[ωB97M-V//ωB97X-D3(BJ)] gaseous RhCp(NMe3), name: (cyclopentadienyl)(trimethylamine)rhodium (remark: not checked against measurements; a ground state's spin is unsure; the ion is at best metastable): negative-ion vertical detachment energy = 0.45 eV
[ωB97M-V/SMD//B3LYP-D4] aqueous-phase reaction SiH(GeH₃)₂-SiH₃ + F⁻ (Si–Si cleavage, SiGe cluster model), plus 3 explicit H2O, etchant conc. 1 M, proceeding associatively (remark: this method missed its lab check): gas-phase electronic contribution to the activation free energy at 25 °C = -29.8 kJ mol⁻¹, implicit-solvent correction to the activation free energy at 25 °C = 86.2 kJ mol⁻¹, ZPE part of the Gibbs barrier (25 °C) = -3.8 kJ mol⁻¹, thermal enthalpy component of the free energy barrier at 25 °C = -2.4 kJ mol⁻¹, entropy correction (-TΔS) to the Gibbs activation energy at 25 °C = 61.4 kJ mol⁻¹
[r2SCAN meta-GGA] amorphous InGaZnO4, Zn atom (bonded to 4 O; 3.24 Å from the defect) at interstitial H (charge -1; as a hydroxyl; nearest metals Zn at 2.4 Å, Zn at 2.4 Å, Zn at 2.5 Å, In at 2.7 Å and Ga at 2.8 Å) (remark: such values missed their lab check; a learned potential made the glass; metals trap two of the electrons, and in HSE06 such forms are almost never as stable as charge +1; includes a lasting rearrangement of the glass): zinc-67 quadrupolar coupling C_Q = 27.7 MHz, η (EFG) = 0.71
[r2SCAN meta-GGA] a-Ga-Zn-O (cation ratio Ga:Zn = 1:5), O atom (bonded to 4 Zn; 3.70 Å from the defect) (the higher in coupling of 2 such) at interstitial H (charge -1; as a hydroxyl; nearest metals Zn at 2.3 Å, Zn at 2.4 Å, Ga at 2.5 Å, Zn at 2.5 Å and Zn at 2.6 Å) (remark: such values missed their lab check; a learned potential made the glass; it may ionize in a larger cell; metals trap two of the electrons, and in HSE06 such forms are almost never as stable as charge +1; includes a lasting rearrangement of the glass; the sign means little, as η is near 1): electric quadrupole coupling constant C_Q of the O-17 nucleus = -1.20 MHz, η (EFG) = 0.96